Computed values

Task: estimate the RPBE result for a tetragonal FeCo3Al2(110) slab (P4/mmm) (remark: on (110), next to Co and Fe).
Answer: ΔE‡(N2* dissociation, RPBE) 2.12 eV, dissociative adsorption barrier of gas-phase N2 (RPBE) 1.65 eV and ETS for N2 dissociation in RPBE 1.651 eV